{"compound": "Zn8Au3Cu", "space_group": "Fmmm, orthorhombic", "method": "DFT-r2SCAN", "Cu–Zn nearest-neighbor distance [angstrom]": 2.52, "Au–Zn nearest-neighbor distance [angstrom]": 2.61}
{"compound": "Al2GaLa6", "space_group": "Immm, orthorhombic", "method": "DFT-r2SCAN", "reflectivity (450 nm) [%]": 60, "reflectivity (550 nm) [%]": 63, "reflectivity (633 nm) [%]": 62, "reflectivity (650 nm) [%]": 62}
{"compound": "Ba8P5H", "space_group": "I-4, tetragonal", "method": "r²SCAN+rVV10", "electron effective mass [mₑ]": 1.50}
{"compound": "La4NS3", "space_group": "I4/mmm, tetragonal", "method": "DFT-r2SCAN", "resistivity × MFP, worst axis [×10⁻¹⁶ Ω m²]": 19.2}
{"compound": "Zn3Cu2Ba", "space_group": "P6/mmm, hexagonal", "method": "DFT-r2SCAN", "λ_dip (reflectance) [nm]": 550, "dip reflectivity R_dip [%]": 63}
{"compound": "BiLuO4", "space_group": "C2/c, monoclinic", "method": "DFT-r2SCAN", "Pugh ratio (K/G)": 2.57, "longitudinal sound velocity vL [km s⁻¹]": 4.82, "speed of sound (transverse waves) [km s⁻¹]": 2.44, "mean acoustic wave velocity [km s⁻¹]": 2.74, "T_Debye [K]": 349, "minimum lattice thermal conductivity [W/m·K]": 0.99}
{"compound": "AgCuBa2P2", "space_group": "P-6m2, hexagonal", "method": "r²SCAN+rVV10", "reflectivity (450 nm) [%]": 39, "reflectivity (550 nm) [%]": 45, "reflectivity (633 nm) [%]": 43, "reflectivity (650 nm) [%]": 42}
{"compound": "MnNbTa", "space_group": "I4mm, tetragonal", "method": "DFT-r2SCAN", "Fermi-level density of states g(EF) in the presence of SOC [per eV per atom]": 0.39, "spin-orbit-corrected cohesive energy E_coh [eV atom⁻¹]": 5.71}
{"compound": "Ir7La3Ge2", "space_group": "R-3m, rhombohedral", "method": "DFT-r2SCAN", "reflectivity (450 nm) [%]": 55, "reflectivity (550 nm) [%]": 63, "reflectivity (633 nm) [%]": 65, "reflectivity (650 nm) [%]": 65}
{"compound": "CuLi3B3O7", "space_group": "P-1, triclinic", "method": "r²SCAN+U", "mean Li Bader volume [Å^3]": 3.1, "mean Cu Bader volume [Å^3]": 9.9, "mean B Bader volume [Å^3]": 1.5, "mean O Bader volume [Å^3]": 15.9}
{"compound": "Ga3Pt5", "space_group": "Pbam, orthorhombic", "method": "DFT-r2SCAN", "Im ε_inter at ħω = 0.5 eV": 22, "Im ε_inter at ħω = 0.75 eV": 23, "Im ε_inter at ħω = 1 eV": 36, "Im ε_inter at ħω = 1.25 eV": 42, "Im ε_inter at ħω = 1.5 eV": 43, "Im ε_inter at ħω = 2 eV": 25}
{"compound": "VSiF6", "space_group": "R-3", "method": "DFT-HSE06", "computed smallest direct gap [eV]": 5.06}
{"compound": "lutetium oxide fluoride", "space_group": "P21/c, monoclinic", "method": "r²SCAN shifted to the HSE06 gap", "direct-transition absorption onset at α = 1 × 10⁴ cm⁻¹ [eV]": 6.61, "computed absorption onset relative to the band gap [eV]": 0.17, "direct-transition absorption onset at α = 10 × 10⁴ cm⁻¹ [eV]": 7.58, "direct absorption coefficient at 589 nm [per μm]": 0.00, "photovoltaic efficiency limit of a 0.5 μm film from direct optical transitions [%]": 0.0}
{"compound": "Na6MnSe4", "space_group": "P63mc", "method": "r²SCAN+rVV10", "Mn–Se nearest-neighbor distance [angstrom]": 2.52, "Na–Se nearest-neighbor distance [angstrom]": 2.82}
{"compound": "Co4Sr3Si4", "space_group": "I-43m, cubic", "method": "DFT-r2SCAN", "mean net atomic charge of Sr from Bader analysis [e]": 1.30, "mean net atomic charge of Co from Bader analysis [e]": -0.46, "mean net atomic charge of Si from Bader analysis [e]": -0.51}
{"compound": "Zn3AsIBr2", "space_group": "Pm, monoclinic", "method": "r²SCAN+rVV10", "formation energy from the elements [eV atom⁻¹]": -0.65}
{"compound": "GaMgLa", "space_group": "P-62m, hexagonal", "method": "DFT-r2SCAN", "per-atom electron population of the occupied La(5d) states": 2.3, "band center ε_5d − EF of occupied La states [eV]": -1.79, "per-atom electron population of the occupied La(4f) states": 0.1, "band center ε_4f − EF of occupied La states [eV]": -1.11, "per-atom electron population of the occupied Ga(4s) states": 1.3, "band center ε_4s − EF of occupied Ga states [eV]": -6.12}
{"compound": "Sn2ZnY3", "space_group": "Pnma, orthorhombic", "method": "DFT-r2SCAN", "computed energy band gap [eV]": 0.00}
{"compound": "Pd7AuP2", "space_group": "I4/mmm", "method": "DFT-r2SCAN", "optical absorption per unit volume of a small spherical particle in water between 400 and 700 nm [μm²/μm³]": 19, "optical absorption per unit volume of a small spherical particle in water between 700 and 1350 nm [μm²/μm³]": 5.9}
{"compound": "Al7Ag2La3", "space_group": "R-3m, rhombohedral", "method": "DFT-r2SCAN", "resistivity × MFP, worst axis [×10⁻¹⁶ Ω m²]": 34.2}
{"compound": "C26H28N4O10", "space_group": "P-1, triclinic", "method": "r²SCAN+rVV10", "electron effective mass [mₑ]": 4.10}
{"compound": "VSnCrO6", "space_group": "P42nm, tetragonal", "method": "r²SCAN+U", "per-atom electron population of the occupied V(3d) states": 2.8, "centroid of the occupied V 3d PDOS (E_VBM = 0) [eV]": -4.42, "per-atom electron population of the occupied O(2p) states": 4.9, "centroid of the occupied O 2p PDOS (E_VBM = 0) [eV]": -3.39}
{"compound": "VNpNaCl6", "space_group": "P-31c, trigonal", "method": "DFT-HSE06", "computed smallest direct gap [eV]": 3.80}
{"compound": "MgCdSe2", "space_group": "I-42d", "method": "r²SCAN+rVV10", "C11 [GPa]": 63.4, "C12 [GPa]": 46.3, "C13 [GPa]": 46.3, "C33 [GPa]": 64.3, "C44 [GPa]": 23.3, "C66 [GPa]": 23.4}
{"compound": "PdFe4W", "space_group": "F-43m, cubic", "method": "DFT-r2SCAN", "shear modulus of elasticity [GPa]": 98.3, "modulus of elasticity [GPa]": 251, "negative ratio of transverse to axial strain": 0.28, "calculated density [g/cm³]": 11.2, "modulus of hydrostatic compression [GPa]": 186, "universal anisotropy factor AU": 0.50}
{"compound": "Li3Cr2PuSe6", "space_group": "C2/m", "method": "DFT-r2SCAN", "site-projected magnetic moment of Cr [Bohr magnetons]": 3.03, "site-projected magnetic moment of Pu [Bohr magnetons]": 4.77}
{"compound": "RuCr2Sr6O12", "space_group": "P-1, triclinic", "method": "r²SCAN+U", "energy separation between the spin-up and spin-down valence band maxima [eV]": 0.48, "conduction band edge splitting ΔEc between spin channels [eV]": 2.06}
{"compound": "In2Au3Ag4", "space_group": "P-1, triclinic", "method": "DFT-r2SCAN", "electric field gradient Vzz at In [×10²¹ V/m²]": 2.66, "quadrupole asymmetry parameter for indium": 0.58, "magnitude of the In quadrupole coupling constant [MHz]": 49.6, "highest nuclear quadrupole resonance frequency of indium [MHz]": 8.03}
{"compound": "Ca3Sr7Ba2", "space_group": "P2/m, monoclinic", "method": "DFT-r2SCAN", "resistivity × MFP, worst axis [×10⁻¹⁶ Ω m²]": 146, "spin polarisation of the current [%]": 5}
{"compound": "C8H11N4NaO8", "space_group": "P-1", "method": "r²SCAN+rVV10", "valence-band separation Ev1 − Ev2 [eV]": 0.07}
{"compound": "AgY2La2", "space_group": "I4/mmm, tetragonal", "method": "DFT-r2SCAN", "λ_dip (reflectance) [nm]": 580, "dip reflectivity R_dip [%]": 57}
{"compound": "Hg3AgF7", "space_group": "C2/m, monoclinic", "method": "DFT-r2SCAN", "formation energy from the elements [eV atom⁻¹]": -1.48}